Simulation summary

## amorphous InGaZnO4, Ga atom (bonded to 4 O; 3.15 Å from the defect) at interstitial H (charge +1; as a hydroxyl; nearest metals Zn at 2.5 Å, Zn at 2.5 Å, In at 2.6 Å, Zn at 2.7 Å and Ga at 3.1 Å)
HSE06 on r2SCAN geometries results
remark: such values missed their lab check; a learned potential made the glass; includes a lasting rearrangement of the glass
⁷¹Ga quadrupole coupling constant (C_Q): 19.0 MHz

## a-InGaZnO (In:Ga:Zn = 1:3:2), Ga atom (neighbours O at 1.84, 1.84 and 1.90 Å; H at 1.58 Å; nearest metal In at 3.00 Å; 1.58 Å from the defect) at an O vacancy holding one H (charge -1; as H on metal; the missing O was bonded to 2 In and 1 Ga; nearest metals In at 1.4 Å, In at 1.8 Å, Ga at 2.3 Å, Zn at 3.4 Å and Zn at 3.4 Å)
r2SCAN results
remark: such values missed their lab check; a learned potential made the glass; metals trap two of the electrons, and in HSE06 such forms are almost never as stable as charge +1
⁷¹Ga quadrupole coupling constant (C_Q): -16.2 MHz
EFG asymmetry parameter η: 0.85

## a-Ga-Zn-O (cation ratio Ga:Zn = 5:1), Ga atom (bonded to 4 O; 3.69 Å from the defect) at interstitial H (charge +1; as a hydroxyl; nearest metals Ga at 2.4 Å, Zn at 2.4 Å, Ga at 2.6 Å, Ga at 3.1 Å and Ga at 3.2 Å)
LAK on r2SCAN geometries results
remark: such values missed their lab check; a learned potential made the glass
⁷¹Ga quadrupole coupling constant (C_Q): 11.8 MHz

## glassy Ga2O3, Ga atom (bonded to 4 O; 3.84 Å from the defect) at an O vacancy holding one H (charge -1; as H on metal; the missing O was bonded to 3 Ga; nearest metals Ga at 1.8 Å, Ga at 1.9 Å, Ga at 2.4 Å, Ga at 3.3 Å and Ga at 3.6 Å)
LAK on r2SCAN geometries results
remark: such values missed their lab check; a learned potential made the glass; metals trap two of the electrons, and in HSE06 such forms are almost never as stable as charge +1
⁷¹Ga quadrupole coupling constant (C_Q): 8.7 MHz

## amorphous In-Ga-Zn oxide (In:Ga:Zn = 4:1:1), Ga atom (bonded to 4 O; 2.35 Å from the defect) at interstitial H (charge -1; as a hydroxyl; nearest metals Ga at 2.3 Å, In at 2.4 Å, In at 2.6 Å, Zn at 2.7 Å and In at 2.7 Å)
HSE06 on r2SCAN geometries results
remark: such values missed their lab check; a learned potential made the glass; metals trap two of the electrons, and in HSE06 such forms are almost never as stable as charge +1
⁷¹Ga quadrupole coupling constant (C_Q): -22.5 MHz

## a-InGaZnO (In:Ga:Zn = 2:1:3), Ga atom (bonded to 5 O; 2.48 Å from the defect) at interstitial H (charge +1; as a hydroxyl; nearest metals Zn at 2.3 Å, Zn at 2.4 Å, Ga at 2.5 Å, In at 2.9 Å and In at 2.9 Å)
HSE06 on r2SCAN geometries results
remark: such values missed their lab check; a learned potential made the glass; the sign means little, as η is near 1
⁷¹Ga quadrupole coupling constant (C_Q): 25.5 MHz

## a-InGaZnO (In:Ga:Zn = 1:2:1), Ga atom (bonded to 4 O; 2.95 Å from the defect) at an O vacancy holding one H (charge -1; as H on metal; the missing O was bonded to 1 In, 1 Ga and 1 Zn; nearest metals Ga at 1.7 Å, In at 2.1 Å, Zn at 2.5 Å, Ga at 2.9 Å and Ga at 3.1 Å)
LAK on r2SCAN geometries results
remark: such values missed their lab check; a learned potential made the glass; it may ionize in a larger cell; metals trap two of the electrons, and in HSE06 such forms are almost never as stable as charge +1
⁷¹Ga quadrupole coupling constant (C_Q): 17.6 MHz

## amorphous In-Ga oxide (In:Ga = 1:1), Ga atom (bonded to 4 O at 1.81 to 1.86 Å) (the higher in coupling of 2 such), defect-free, quenched sample 2
r2SCAN with semicore states results
remark: such values missed their lab check; a learned potential made the glass
⁷¹Ga quadrupole coupling constant (C_Q): 11.8 MHz

## amorphous Ga-Zn oxide (Ga:Zn = 1:2), Ga atom (bonded to 4 O at 1.80 to 1.88 Å), defect-free, quenched sample 2
r2SCAN results
remark: such values missed their lab check; a learned potential made the glass
⁷¹Ga quadrupole coupling constant (C_Q): -14.9 MHz
EFG asymmetry parameter η: 0.69

## a-InGaZnO (In:Ga:Zn = 10:1:1), Ga atom (bonded to 4 O; 3.82 Å from the defect) at an O vacancy holding two H (charge 0; as two H on metals; the missing O was bonded to 2 In, 1 Ga and 1 Zn; nearest metals Ga at 2.2 Å, Zn at 2.2 Å, In at 2.2 Å, In at 2.3 Å and In at 3.6 Å)
r2SCAN results
remark: such values missed their lab check; a learned potential made the glass; the sign means little, as η is near 1
⁷¹Ga quadrupole coupling constant (C_Q): 15.9 MHz
EFG asymmetry parameter η: 0.91

## a-Ga-Zn-O (cation ratio Ga:Zn = 2:1), Ga atom (bonded to 4 O; 2.84 Å from the defect) at interstitial H (charge +1; as a hydroxyl; nearest metals Ga at 2.4 Å, Zn at 2.5 Å, Ga at 2.7 Å, Ga at 2.8 Å and Zn at 2.8 Å)
LAK on r2SCAN geometries results
remark: such values missed their lab check; a learned potential made the glass
⁷¹Ga quadrupole coupling constant (C_Q): -21.6 MHz

## a-InGaZnO (In:Ga:Zn = 2:3:1), Ga atom (bonded to 4 O at 1.83 to 1.85 Å), pristine, quenched model 2
LAK on r2SCAN geometries results
remark: such values missed their lab check; a learned potential made the glass
⁷¹Ga quadrupole coupling constant (C_Q): -7.3 MHz

## a-Ga-Zn-O (cation ratio Ga:Zn = 1:5), Ga atom (bonded to 4 O; 3.06 Å from the defect) at an O vacancy holding one H (charge -1; as H on metal; the missing O was bonded to 4 Zn; nearest metals Zn at 1.7 Å, Zn at 2.1 Å, Zn at 2.2 Å, Zn at 2.7 Å and Ga at 3.1 Å)
r2SCAN results
remark: such values missed their lab check; a learned potential made the glass; it may ionize in a larger cell; metals trap two of the electrons, and in HSE06 such forms are almost never as stable as charge +1
⁷¹Ga quadrupole coupling constant (C_Q): -18.2 MHz
EFG asymmetry parameter η: 0.84

## amorphous In-Ga-Zn oxide (In:Ga:Zn = 1:4:1), Ga atom (bonded to 4 O; to 5 O without the defect; 2.12 Å from the defect) at an O vacancy holding one H (charge +1; as H on metal; the missing O was bonded to 3 Ga; nearest metals Ga at 1.8 Å, Ga at 2.0 Å, Ga at 2.1 Å, Ga at 2.8 Å and Ga at 3.4 Å)
LAK on r2SCAN geometries results
remark: such values missed their lab check; a learned potential made the glass
⁷¹Ga quadrupole coupling constant (C_Q): -20.7 MHz

## a-In-Ga-O (cation ratio In:Ga = 1:5), Ga atom (bonded to 5 O at 1.91 to 1.98 Å), pristine, quenched model 2
HSE06 on r2SCAN geometries results
remark: such values missed their lab check; a learned potential made the glass
⁷¹Ga quadrupole coupling constant (C_Q): 26.0 MHz

## a-InGaZnO (In:Ga:Zn = 2:1:1), Ga atom (bonded to 4 O at 1.80 to 1.91 Å) (the lower in coupling of 2 such), pristine, quenched model 1
r2SCAN with semicore states results
remark: such values missed their lab check; a learned potential made the glass
⁷¹Ga quadrupole coupling constant (C_Q): 17.5 MHz

## a-InGaZnO (In:Ga:Zn = 4:2:3), Ga atom (bonded to 5 O at 1.86 to 2.13 Å), pristine, quenched model 3
r2SCAN results
remark: such values missed their lab check; a learned potential made the glass
⁷¹Ga quadrupole coupling constant (C_Q): 14.2 MHz
EFG asymmetry parameter η: 0.83

## a-In-Ga-O (cation ratio In:Ga = 1:2), Ga atom (bonded to 6 O at 1.89 to 2.07 Å), pristine, quenched model 2
r2SCAN with semicore states results
remark: such values missed their lab check; a learned potential made the glass
⁷¹Ga quadrupole coupling constant (C_Q): -17.3 MHz